DFT results

Compound  Symmetry  System  Theory  Remark  Harmonic mean of the directional hole effective masses [m_0]
Zn2OCl2  Fddd  +1.5% uniaxial strain along [001]  DFT (r2SCAN)  doubtful  1.266